[HSE12] Hf2Au2InGa [#160], 1 + 1 superlattice: mean atomic volume = 20.9 Å³ per atom
[PET-OMAD-S (machine-learned potential)] Ta2Zr2In2AlGa [#99], 1 + 1 superlattice: elastic constant C44 = 90.94 GPa, VRH Poisson's ratio = 0.362, longitudinal sound speed in the polycrystalline material = 4.251 km s⁻¹, isotropic aggregate V_S = 1.978 km s⁻¹, θ_D^el = 250.5 K
[PET-OMat-S (machine-learned potential)] SrNiPtGe [#10], 1 + 1 superlattice: bulk elastic modulus = 72 GPa
[LMBJ] chalcopyrite CdSiP2: direction-averaged hole mass m_h (harmonic mean) = 0.398 m_e; vs lab value: hole mass = 0.7 m_e (chalcopyrite)
[rSCAN] In2H2SeS [#1], 1 + 1 superlattice (remark: doubtful: it includes the strain energy of another functional's geometry): formation energy per atom = -0.46 eV per atom
[r2SCAN] V4C2SnGe [#164], 2 + 2 superlattice: formation energy per atom = -0.48 eV per atom
[HSE06] SrCaPd2Ga [#5], 1 + 1 superlattice (remark: doubtful: it includes the strain energy of another functional's geometry): formation energy per atom = -0.81 eV per atom
[r2SCAN] WNiRh [C2/m], 2 + 2 superlattice: D(E) averaged from about 0.4 eV below to about 0.4 eV above E_F = 0.670 states/eV per atom
[r2SCAN] Y3ZnN [#221]: mean atomic volume = 21.6 Å³ per atom
[r2SCAN] CaIrO3-type NaZnF3 (remark: doubtful): direction-averaged hole mass m_h (harmonic mean) = 3.064 m_e
[HSE12] Sc2Ag2Cu2InGa [#115], 1 + 1 superlattice: calculated band-gap energy = 0.00 eV
[HSE06] BeAl2Te4 [#82]: a-axis lattice constant = 5.860 Å, c lattice constant = 11.77 Å, mass per unit volume = 4.711 g/cm^3, average nearest-neighbor distance = 2.517 Å, average distance from Al to its 4 nearest neighbors = 2.632 Å
[r2SCAN] TiSnO4 [Pca21], 2 + 2 superlattice: E_onset (α = 10 μm⁻¹) = 3.508 eV, R(589 nm) = 17.27 %, refractive index n (λ = 589 nm) = 2.422, extinction coefficient at 589 nm = 0.000, refractive index n (λ = 193 nm) = 2.072, extinction coefficient at 193 nm = 0.898
[LDA] InGaSe2, sheet, two layers, parallel, Se over Se (remark: doubtful): conduction band minimum below the vacuum level = 4.40 eV
[HISS] TaZn3 [P-6m2]: D(E) averaged from about 0.4 eV below to about 0.4 eV above E_F = 0.356 states/eV per atom
[PBEsol+DMFT] TaNi4Zn [#216]: calculated band-gap energy = 0.00 eV
[MACE-MPA-0 (machine-learned potential)] Sr2CaMgCd2Sb2As2 [#8]: bulk elastic modulus = 40 GPa
[r2SCAN] Cs2Pb2AsP [#160], 2 + 2 superlattice: mean atomic volume = 37.1 Å³ per atom
[PET-OMat-S (machine-learned potential)] BaSrNi6 [#166], 1 + 1 superlattice: mean atomic volume = 18.9 Å³ per atom
[r2SCAN] Ti2Fe4AlGa [Pmma], 2 + 2 superlattice (remark: doubtful): formation energy per atom = -0.16 eV per atom
[PET-OMat-S (machine-learned potential)] HfTiWAl2Ga [#8], 1 + 1 superlattice: VRH shear modulus G = 80.08 GPa, polycrystalline Young's modulus (Hill) = 202.0 GPa, maximum phonon frequency at Γ (simulation cell) = 467.3 1/cm, VRH Poisson's ratio = 0.261, longitudinal sound speed in the polycrystalline material = 5.323 km s⁻¹, isotropic aggregate V_S = 3.027 km s⁻¹
[PET-OMAD-S (machine-learned potential)] AgIn3SbAsSe2 [#25], 1 + 1 superlattice: bulk elastic modulus = 49 GPa
[SevenNet-0 (machine-learned potential)] Au3InBi2 [#139]: formation energy per atom = -0.03 eV per atom
[N12] Mo2IrCo [I4/mmm]: calculated band-gap energy = 0.00 eV